Calculated properties

At the DFT (r2SCAN) level, orthorhombic Ti₃TaNb₂GeSi₂ (Amm2, no. 38) shows a Ta–neighbour distance averaged over the 11 closest atoms of 2.875 Å.